At the r²SCAN level, C₆Ti (space group P6/mmm, no. 191) shows a magnetization M of 0.00 μB per atom.
According to r²SCAN, HfO₄W (space group P2₁/c, no. 14) has an enthalpy of formation of -2.92 eV per atom.
At the r²SCAN level, Ba₃La₂Sb₄ (space group C222₁, no. 20) shows an enthalpy of formation of -1.39 eV per atom.
According to r²SCAN, O₄SrZn₃ (space group P2₁, no. 4) has an enthalpy of formation of -1.95 eV per atom.
At the r²SCAN level, VGe (space group Pm-3m) shows a volume of 15.0 Å³/atom.
At the r²SCAN level, O₂₅Sc₁₆ (space group P1, no. 1) (spin polarization neglected) shows a calculated bandgap energy of 4.31 eV.
According to GGA-PBEsol, CaSn₂ (space group R3̄m, no. 166) has a shear modulus of elasticity of 27 GPa and a modulus of elasticity of 66 GPa.
At the r²SCAN level, Cu₄MgO₃ (space group Pm, no. 6) shows a maximum magnetic moment on an individual atom of 0.59 Bohr magnetons, a magnetic polarization J of 0.00 T, a magnitude of the spin polarization at the Fermi level of 0.00 % and an energy of the lowest non-ferromagnetic order relative to the ferromagnetic state of -37 meV per magnetic atom.
At the r2SCAN+U+rVV10 level, AgFeO₆Se₂ (space group R3̄, no. 148) shows a magnetization M of 0.00 μB per atom.
At the r²SCAN level, an OV(112̄) slab (space group R3̄m, no. 166) (remark: may be polar) shows a surface energy per unit area of 1.69 J/m².
At the r²SCAN level, Nb4Mn3Be5 (space group P-6m2) shows a volume of 12.5 Å³/atom.
According to r2SCAN+rVV10, Pd₅Te₄ (space group P2, no. 3) has a volume of 21.7 Å³/atom.